{"compound": "Fr₅BrClI₃", "space_group": "P-1", "system": "P1 order with 42% unlike pairs", "method": "PET-MAD-S 1.6 (machine-learned potential)", "enthalpy of formation [eV per atom]": -1.88}
{"compound": "C₂₂H₁₂N₂O₂S", "space_group": "P-1", "system": "at 0.5 GPa", "method": "HSE06+D3(BJ)", "theoretical smallest direct gap [eV]": 1.477}
{"compound": "Al₃Cu₄", "space_group": "C2/m", "method": "AM05", "N(E) within ~0.2 eV of E_F [states/eV per atom]": 0.271}
{"compound": "Ru3Co2", "space_group": "I4/mmm", "method": "PBEsol+DMFT", "largest local d moment surviving at long times in the paramagnet [μ_B]": 0.569, "max. instantaneous d moment [μ_B]": 1.588, "quasiparticle mass enhancement": 1.684}
{"compound": "Ca₂SrAs₂", "space_group": "P-3m1", "method": "SevenNet-0 (machine-learned potential)", "elastic constant C44 [GPa]": 20.05, "Poisson's ratio (Hill)": 0.338, "longitudinal sound speed in the polycrystalline material [km/s]": 3.774, "transverse wave speed c_T in a polycrystalline solid [km/s]": 1.868, "Debye temperature (elastic) [K]": 198.9}
{"compound": "Ge₂Sn₃C₃", "space_group": "Pm", "method": "DFT-r2SCAN", "volume [A^3/atom]": 17.9}
{"compound": "CrAsSiO", "space_group": "Pmmn", "system": "spins up-up-down-down", "method": "DFT-PBEsol", "N(E) within ~0.4 eV of E_F [states/eV per atom]": 0.304, "maximum atom-resolved spin moment [μ_B]": 3.333, "E − E(FM start) [meV per Cr atom]": -57.45}
{"compound": "C₆H₁₁NSe₅", "space_group": "P1", "method": "HSE06+D3", "volume [A^3/atom]": 13.2}
{"compound": "Al₄Au₃Co", "space_group": "P-3m1", "method": "HSE12s+SOC", "volume [A^3/atom]": 16.9}
{"compound": "W₂TiO₈", "space_group": "P-3m1", "method": "HSE06+D3", "theoretical smallest direct gap [eV]": 4.086, "orientationally averaged effective hole mass (harmonic average) [m_e]": 3.399}
{"compound": "Ir₃Ag₂Co₂", "space_group": "Cm", "system": "+1.6% biaxial strain in the (001) plane", "method": "DFT-HSE06", "remark": "doubtful: it relaxed to a cell whose proportions differ from the given one's by over 8%", "volume [A^3/atom]": 15.0}
{"compound": "AuCuIn", "space_group": "P-6m2", "method": "DFT-r2SCAN", "enthalpy of formation [eV per atom]": -0.02}
{"compound": "GaPdZr", "space_group": "P6₃/mmc", "method": "PET-OMat-S (machine-learned potential)", "enthalpy of formation [eV per atom]": -0.75}
{"compound": "Sr2RhCdN", "space_group": "P4/mmm", "system": "+2% uniaxial strain along [001]", "method": "DFT-PBEsol", "N(E) within ~0.2 eV of E_F [states/eV per atom]": 0.408, "E_strain [meV per atom]": 6.124, "applied uniaxial stress (σ > 0 for tension) [GPa]": 4.418}
{"compound": "Ba2PtPdPb4", "space_group": "Amm2", "system": "on the lattice of Ba2PtPdSn4", "method": "DFT-r2SCAN", "average distance from each atom to its closest neighbor [Å]": 2.970, "⟨d_NN⟩ (Pb site, 8-fold coordination) [Å]": 3.157}
{"compound": "LaSeCl", "space_group": "Pnma", "method": "DFT-HSE06", "enthalpy of formation [eV per atom]": -2.44}
{"compound": "Ni2In-type SrF₂", "space_group": "P6₃/mmc", "system": "at 6 GPa", "method": "B3LYP", "theoretical smallest direct gap [eV]": 8.937, "median of the optical transition energies [eV]": 16.55}
{"compound": "2H-BaNiO3", "space_group": "P63/mmc", "system": "-2% biaxial strain in the (0001) plane", "method": "DFT-HSE06", "unit-cell parameter a [Å]": 5.531, "c-axis lattice parameter [Å]": 4.804, "ρ_calc [g/cc]": 6.368, "average distance from each atom to its closest neighbor [Å]": 2.039, "minimum first-shell coordination distance d_min of Ba [Å]": 2.771, "d_max from Ba to its first coordination shell [Å]": 2.989, "expt.": "unstrained BaNiO3 (hexagonal, P63/mmc): a = 5.629, c = 4.811 Å"}
{"compound": "NiPtCoSi₃", "space_group": "Pmm2", "method": "MVS", "N(E) within ~0.2 eV of E_F [states/eV per atom]": 0.523}
{"compound": "corundum-type V2O3", "space_group": "R-3c", "system": "+3.38% shear strain between [0001] and [11-20]", "method": "DFT-r2SCAN", "average distance from each atom to its closest neighbor [Å]": 1.970, "minimum first-shell coordination distance d_min of V [Å]": 1.969, "d_max from V to its first coordination shell [Å]": 2.108}
{"compound": "Al₃Zn₂NiY₃", "space_group": "P-62m", "system": "+1% uniaxial strain along [0001]", "method": "vdW-DF2", "volume [A^3/atom]": 20.7}
{"compound": "Al₂Li₂SeS₃", "space_group": "P1", "system": "P1 order with 58% unlike pairs", "method": "PET-OMAD-S (machine-learned potential)", "bulk modulus K [GPa]": 45}
{"compound": "YLaSi₂O₇", "space_group": "C2/m", "system": "C2 order with 67% unlike pairs", "method": "DFT-PBEsol", "volume [A^3/atom]": 13.6}
{"compound": "CO₂ phase I", "system": "-1.5% uniaxial strain along [110]", "method": "DSH", "theoretical smallest direct gap [eV]": 12.28}